crystal & case & theory & remark & barrier to jump into a neighbouring Ru vacancy [eV] \\
\hline
Ta-for-Ru substitution in amorphous Ru₄₆W₂₈N₂₆ & site-averaged & PBEsol on r2SCAN geometries & not checked against measurements; a learned potential made the glass; only 2 sites gave a value; sites were chosen for an easy hop of the host's atom & 0.77 \\